1. Si2Ta (No. 180), Ti_i migration: DFT (r2SCAN) transition-state titanium magnetic moment 0.0 Bohr magnetons, relaxation volume at the saddle point 21.2 Å^3, closest Ti-Si contact in the saddle-point configuration 2.31 Å, closest Ti-Ta contact in the saddle-point configuration 2.56 Å